Calculated properties

Na0.5K0.5TaO3–CaTi0.25Hf0.75O3 heterointerface, coherently strained to (001)-oriented CaTi0.25Hf0.75O3 by a dielectric-dependent hybrid+SOC (remark: this method failed a lab check: barrier for electrons) → CBM of the second layer relative to the first layer 1.010 eV
hexagonal Pd2Si(0001)/cubic Cs2TeBr6(111) interface by r2SCAN+rVV10 → minimum atom–atom distance between film and substrate 2.68 Å, dipole-induced potential shift at the interface 0.53 eV
trigonal V6C5(0001)/rhombohedral MnTiO3(0001) interface by r2SCAN+rVV10 (remark: this method failed a lab check: work of separation) → work of separation W_sep 1.24 J/m²
I-42d MgSiAs2(110) on I-42d AgAlS2(110), fit 2 by DFT-HSE06 (remark: this method missed its lab check) → VBM of the film relative to the substrate 1.32 eV, CBM of the film relative to the substrate -0.12 eV
Ta2C(0001)–Cu(001) interface by r2SCAN+rVV10 → work of separation W_sep 4.29 J/m², work of adhesion (capped at twice the metal surface energy) 4.04 J/m², contact angle θ 0 °, separation between the metal and substrate slabs 2.09 Å
In0.1875Al0.125Ga0.6875As–In0.5Al0.5As0.3125P0.6875 heterointerface, coherently strained to (001)-oriented GaAs by HSE06+SOC → CBM of the second layer relative to the first layer 0.275 eV, VBM of the first layer relative to the second layer 0.541 eV, calculated bandgap of the first layer 1.229 eV, calculated bandgap of the second layer 2.046 eV
AlN(000-1)–Tl interface by r2SCAN with HSE06 band edges (remark: this method failed its lab check) → Ec − EF at the interface 4.24 eV, EF − Ev at the interface 1.36 eV
C in place of Si at the interface of C54-TiSi2(010) on Si(001), 1.35×10¹⁴ per cm² by DFT-r2SCAN (remark: another sort of site lies lower; an idealized interface; this method failed its lab check) → change in the conduction-band Schottky barrier with dopant segregation (doped − undoped) 0.06 eV